First-principles data

With RPBE + harmonic transition-state theory on rescaled r2SCAN geometries and vibrations, we obtain for F hopping between interstitial positions in IrO₂ (iridium oxide) (P4₂/mnm, no. 136) (in the fastest direction, along [001]) (remark: not checked against measurements; most of the impurity would be trapped at vacancies, so a measured diffusivity would be lower) a log10 of the diffusivity in m²/s (100 °C) of -10.1, a log10 of the diffusivity in m²/s (400 °C) of -8.4, a log10 of the diffusivity in m²/s (800 °C) of -7.5, an activation energy of diffusion (Arrhenius slope at 400 °C) of 0.29 eV and a log10 of the diffusion prefactor D0 in m²/s (400 °C) of -6.2. With rev-vdW-DF2, we obtain for CH₃CHO on Ni/Si-terminated NiSi(111) (remark: this method missed its lab check) an adsorption energy (negative if bound) of -2.02 eV and a formation energy (against CH4(g), H2O(g) and H2(g)) of 0.53 eV.